At the HSE06-D3//r²SCAN+rVV10 level, NEt3 adsorbed on Si(100)-(2×1), with one OH and one H on each dimer, and every OH on the same side of the row (coverage 0.85 per nm², intact) (remark: not checked against measurements) shows an E$_{slab}$+ads − E$_{slab}$ − E$_{ads}$,free of -0.89 eV.

At the RPBE-D3//r²SCAN+rVV10 level, Mo(NtBu)2(NMe2)2 adsorbed on hydroxylated α-Al2O3(0001), with 15.3 bridging OH per nm² (adsorbed without dissociation, 0.73/nm²) (remark: not checked against measurements) shows an E$_{slab}$+ads − E$_{slab}$ − E$_{ads}$,free of -1.15 eV.

According to r²SCAN+rVV10, AlMe2(OiPr) adsorbed on α-cristobalite SiO2(101) with 4.9 Si-CH3 per nm² (coverage 0.61 per nm², intact) (remark: not checked against measurements; counts from the monomer, though the vapour can be largely dimers) has an E$_{slab}$+ads − E$_{slab}$ − E$_{ads}$,free of -0.50 eV.

According to rev-vdW-DF2, CH$_3$F/Mo(110), clean surface (adsorbed without dissociation, 0.89/nm²) (remark: the same calculation in r2SCAN+rVV10 missed its lab check) has an E$_{slab}$+ads − E$_{slab}$ − E$_{ads}$,free of -0.34 eV.

According to ωB97M-V//r²SCAN+rVV10, Ti(OiPr)4 adsorbed on bare monoclinic HfO2(-111) (adsorbed without dissociation, 0.57/nm²) (remark: not checked against measurements) has an E$_{slab}$+ads − E$_{slab}$ − E$_{ads}$,free of -4.09 eV.

According to rev-vdW-DF2, O2 adsorbed on Ru(10-15) precovered with 8.9 O per nm² (1.35 nm² cell) (remark: this method missed its lab check on clean surfaces; the layer rearranges into a higher form than its reference, and a lower one may exist; the search may have missed a lower arrangement of the layer) has a chemisorption or physisorption energy (negative if bound) of -1.71 eV.